DFT results

Compound  Symmetry  Functional  Photon energy hν at the 1 per micron onset of direct absorption [eV]  Computed onset–gap separation (E_onset − E_gap) [eV]  Photon energy hν at the 10 per micron onset of direct absorption [eV]  Absorption coefficient at 589 nm from direct transitions [per μm]  Ideal PCE at 0.5 μm absorber thickness (direct transitions only) [%]
PdBa₂F₆  Cmce  r²SCAN shifted to the HSE06 gap  4.42  0.32  6.99  0.00  0.0
Cs3PbZn2F9  P-3m1  r²SCAN shifted to the HSE06 gap + SOC  5.65  0.51  5.65  0.00  0.0